DFT results

Compound	Space group	Case	Functional	Remark	Result
Y2PtIn	P4/mmm	(110) surface, 5.0 Å film	GGA-PBEsol	-	theoretical electronic band gap 0.0 eV
Pd3PtP	C2/m	-	r²SCAN+SOC	doubtful: it includes the strain energy of another functional's geometry	formation enthalpy -0.4 eV per atom
pyrite-type PdN2	Pa-3	vanadium atom occupying a Pd lattice site, 1 in 16	r²SCAN+D3(BJ)	doubtful	energy of substitution -1.5 eV
Pt3YP (100) surface	I4mm	7.9 Å film	MS1	-	theoretical electronic band gap 0.0 eV
Ni3Ge2 (0001) surface	R-3m	6.1 Å film	GGA-PBEsol	-	surface energy 1.5 J m⁻²
V2WTaC4	P2/m	-	HSE	-	density of electronic states g(E) within roughly 0.4 eV on either side of the Fermi level 0.375 states/eV per atom
InCuY4 (010) surface	P21/m	10.4 Å film	HSE	-	E_vac − EF 2.6 eV
BaPb2SrO4	Cmmm	-	HSE	-	formation enthalpy -1.7 eV per atom